Hf replacing Zn at the 180° (21-30) DW in wurtzite-phase ZnO, kinked IDB*, kink spacing 2½ cells, migrating by kink motion, charge state +2, one defect per 89 Å² of wall | LDA on r2SCAN+rVV10 geometries (remark: not checked against measurements; uncorrected for its images' field, which can attract the wall) | barrier for the wall to step through the defect (easier direction) 0.103 eV | barrier for the wall to step through the defect (harder direction) 0.105 eV | highest overall climb for the wall to pass the defect (easier direction) 0.830 eV | highest overall climb for the wall to pass the defect (harder direction) 0.831 eV
substitutional magnesium at the Hf site in the 180° polarization domain wall lying on (010) in Pca2_1 HfO2, tetragonal mode preserved across the wall, polar layers in registry, charge state -2, defect at (0, 0, 0) in the nonpolar parent cell, one defect per 53 Å² of wall, wall motion with O remaining inside its cation tetrahedron | r2SCAN on r2SCAN+rVV10 geometries (remark: not checked against measurements; uncorrected for its images' field, which can attract the wall) | barrier for the wall to step through the defect (easier direction) 0.161 eV | barrier for the wall to step through the defect (harder direction) 0.344 eV | highest overall climb for the wall to pass the defect (easier direction) 0.440 eV | highest overall climb for the wall to pass the defect (harder direction) 0.453 eV
Cd replacing Al at the 180° (11-20) DW in wurtzite-phase AlN, armchair polarity-inversion boundary, defect charge -1, one per 107 Å² of interface, migration without kinks or bulging | HSE06 on r2SCAN+rVV10 geometries (remark: not checked against measurements; uncorrected for its images' field, which can attract the wall) | barrier for the wall to step through the defect (easier direction) 1.972 eV | barrier for the wall to step through the defect (harder direction) 1.972 eV | highest overall climb for the wall to pass the defect (easier direction) 2.269 eV | highest overall climb for the wall to pass the defect (harder direction) 2.269 eV
Mn replacing Al at the 180° (11-20) DW in wurtzite-phase AlN, armchair polarity-inversion boundary, defect charge -1, one per 107 Å² of interface, migration without kinks or bulging | r2SCAN on r2SCAN+rVV10 geometries (remark: not checked against measurements; uncorrected for its images' field, which can attract the wall) | barrier for the wall to step through the defect (easier direction) 1.954 eV | barrier for the wall to step through the defect (harder direction) 1.954 eV | highest overall climb for the wall to pass the defect (easier direction) 2.153 eV | highest overall climb for the wall to pass the defect (harder direction) 2.153 eV